First-principles data

According to SG4, Nb2Ag2SeS5 (Cm, No. 8) (remark: doubtful: it includes the strain energy of another functional's geometry) has an enthalpy of formation of -0.67 eV per atom. At the DFT-HSE06 level, V3W5 (P4/mmm) (remark: doubtful: it includes the strain energy of another functional's geometry) shows an enthalpy of formation of -0.10 eV per atom. According to r2SCAN+D3(BJ)-ATM, strontium lanthanum copper telluride (SrLaCuTe3) (P21/m, No. 11) has an enthalpy of formation of -1.45 eV per atom. According to mBEEF, Mg4Pd5Au intermetallic (P4/mmm, No. 123) (remark: doubtful: it includes the strain energy of another functional's geometry) has an enthalpy of formation of -0.72 eV per atom. At the DFT-PBEsol level, Ag2Cu5 (R-3m) shows an enthalpy of formation of 0.10 eV per atom. At the N12 level, zirconium vanadium tin selenide (ZrVSnSe6) (Cm, No. 8) (remark: doubtful: it includes the strain energy of another functional's geometry) shows an enthalpy of formation of -0.66 eV per atom. At the DFT-PBEsol level, In4HgAs4Se (R3m, No. 160) shows an enthalpy of formation of -0.20 eV per atom. At the DFT-PBEsol level, lanthanum indium sulfide (LaIn2S4) (Cmmm, No. 65) shows an enthalpy of formation of -0.99 eV per atom. According to DFT-r2SCAN, rubidium chromium chloride (RbCrCl3) (C2/c, No. 15) (remark: not the ground state) has an enthalpy of formation of -1.78 eV per atom. At the DFT-r2SCAN level, Cs5CuAs2 (R-3m) shows an enthalpy of formation of -0.44 eV per atom. According to MS-PBEl, titanium aluminum antimonide (Ti8AlSb2) (C2/m, No. 12) (remark: doubtful: it includes the strain energy of another functional's geometry) has an enthalpy of formation of -0.33 eV per atom. According to DFT-PBEsol, Sr2Cu (I4/mmm) has an enthalpy of formation of 0.06 eV per atom. According to DFT-HSE06, a nanosheet of CdPb3SSe3 (Imm2, No. 44) (1 layer) (remark: doubtful: it includes the strain energy of another functional's geometry) has an enthalpy of formation of -0.53 eV per atom. At the r2SCAN+rVV10 level, Co2SrGeP (I4mm, No. 107) (remark: doubtful: it includes the strain energy of another functional's geometry) shows an enthalpy of formation of -0.62 eV per atom. At the DFT-r2SCAN level, IrRuLaAsP (C2221, No. 20) shows an enthalpy of formation of -1.00 eV per atom. At the r2SCAN+SOC level, NbWS2Se2 (C2/m) (remark: doubtful: it includes the strain energy of another functional's geometry) shows an enthalpy of formation of -0.92 eV per atom. According to SevenNet-l3i5 (machine-learned potential), Bi4S3OTe2 (C222, No. 21) has an enthalpy of formation of -0.29 eV per atom. According to DFT-r2SCAN, LiCuIn4P2S4 (Pmn21) has an enthalpy of formation of -0.71 eV per atom. At the MACE-MPA-0 (machine-learned potential) level, LiZrCu3Au (R3m) shows an enthalpy of formation of -0.18 eV per atom. According to DFT (LDA), Hf2TaRh3Zn6 intermetallic (Cmm2, No. 35) (remark: doubtful: it includes the strain energy of another functional's geometry) has an enthalpy of formation of -0.35 eV per atom. At the optB88-vdW level, Nb2ZnAl3 intermetallic (P63/mmc, No. 194) (remark: doubtful: it includes the strain energy of another functional's geometry) shows an enthalpy of formation of -0.30 eV per atom. According to MS-PBEl, titanium hafnium niobium oxide (TiHf2NbO8) (Cmmm, No. 65) (remark: doubtful: it includes the strain energy of another functional's geometry) has an enthalpy of formation of -3.10 eV per atom. According to MS0, ScPt2Si2 (P4/nmm) (remark: doubtful: it includes the strain energy of another functional's geometry) has an enthalpy of formation of -0.96 eV per atom. According to BEEF-vdW, barium iridium oxide (Ba2IrO3) (Immm, No. 71) (remark: doubtful: it includes the strain energy of another functional's geometry) has an enthalpy of formation of -1.99 eV per atom.